First-principles data

KAlGeO$_{4}$ in I$\bar{4}$, using the KAlSiO$_{4}$ cell parameters; HSE; minimum optical phonon frequency ω$_{min}$ at the Γ point (imaginary modes negative): 108.0 cm⁻¹
HgHf$_{2}$Ti in P4/mmm; r²SCAN+SOC; cell volume per atom: 20.2 Å³/atom